Computed values

TiNbZrGe2 (space group Cmmm) was studied in SevenNet-0 (machine-learned potential), where its shear sound speed (polycrystalline) equals 2.425 km/s and its Debye temperature from elastic constants equals 311.4 K.

The (010) surface of MnPdTe4 (space group C2/m) (8.0 Å film) was studied in HSE06, where its density of electronic states g(E) within roughly 0.2 eV on either side of the Fermi level equals 0.372 states/eV per atom, its spin polarisation of the electronic states near the Fermi level equals 29.92 % and its maximum atom-resolved spin moment equals 4.132 μ_B.

Within HSE06, Sc substituting for Zr in a sheet of ZrHf2S4Se2 (substituted fraction x = 1/4) is found to have a calculated maximum gap around the Fermi energy of 1.783 eV and a calculated HOMO-LUMO energy gap ΔEHL of 0.000 eV.

A neutral Cd monovacancy (next to 2 S and 2 Se) in Cd3MgS3Se (space group Cm) (simulation box of 48 atoms) was studied in r²SCAN, where its total magnetization of the cell equals 1.989 μ_B and its maximum atom-resolved spin moment equals 0.368 μ_B.

Hf4ZnGa (space group P4/mcc) was studied in HSE12, where its density of electronic states g(E) within roughly 0.4 eV on either side of the Fermi level equals 0.595 states/eV per atom.

Within r²SCAN, ZnCd5S4Te2 (space group Pmm2) is found to have a V/N of 27.4 Å3/atom.

Within r2SCAN+SOC, the (100) surface of Ca2Sc2Sb2P (space group I4/mmm) (4.8 Å film) (remark: doubtful: it includes the strain energy of another functional's geometry) is found to have an E_surf of 0.63 J m⁻².

Within r²SCAN, the (101) surface of Ti2Sr3O6 (space group I4/mmm) (film 11.5 angstroms in thickness) is found to have a density of electronic states g(E) within roughly 0.2 eV on either side of the Fermi level of 0.394 states/eV per atom.

The (010) surface of ordered Ge0.5Si0.5O2 (space group Pc) (film 14.2 angstroms in thickness) was studied in r²SCAN, where its CBM depth below vacuum equals 4.76 eV.

A 2D form of PbCa2Br6 (space group C2/m) (1-layer-thick film) was studied in r2SCAN+rVV10+SOC, where its ionization energy equals 7.30 eV.

A neutral Mn-on-vanadium antisite defect in MnV2Br6 (space group C2/m) (simulation box of 27 atoms) was studied in HSE06 (remark: not the ground state), where its calculated maximum gap around the Fermi energy equals 3.403 eV, its calculated HOMO-LUMO energy gap ΔEHL equals 3.403 eV, its total magnetization of the cell equals 35 μ_B and its maximum atom-resolved spin moment equals 4.664 μ_B.

The (100) surface of BiInAg (space group Immm) (film 4.2 angstroms in thickness) was studied in SOGGA, where its density of electronic states g(E) within roughly 0.2 eV on either side of the Fermi level equals 0.682 states/eV per atom.

A neutral As monovacancy in Cu6CaAs2 (space group P4/mmm) (simulation box of 36 atoms) was studied in HSE06, where its density of electronic states g(E) within roughly 0.4 eV on either side of the Fermi level equals 0.219 states/eV per atom.

Ga substituting for Zn (next to 1 Se and 3 Te) in Zn2SeTe (space group P3m1) (1 in 18) was studied in r²SCAN, where its calculated maximum gap around the Fermi energy equals 1.013 eV and its calculated HOMO-LUMO energy gap ΔEHL equals 0.000 eV. In experiments on undoped ZnSe0.5Te0.5 (alloy, F-43m), the band gap is 2.12 eV.

Within BLYP, the (10-10) surface of In3AuSr3Ge2 (space group P-62m) (film 13.0 angstroms in thickness) (remark: doubtful: it includes the strain energy of another functional's geometry) is found to have an E_surf of 0.50 J m⁻².

Within PBEsol, the (11-20) surface of AlGaTi4N2 (space group P-6m2) (film 4.5 angstroms in thickness) is found to have a WF of 3.68 eV.